Calculated properties

Q: What does r2SCAN give for C11b MoSi2 with Cl substituted on Mo sites at the (112)[1-10] symmetric tilt grain boundary (substituting on the most compressed Mo site, one solute atom per 0.82 nm²) (remark: not checked against measurements; the solute relaxes over 1 Å off that site)?
A: The E_seg vs. substitutional solute in bulk MoSi2 (E_seg < 0: segregation favored) is -1.74 eV.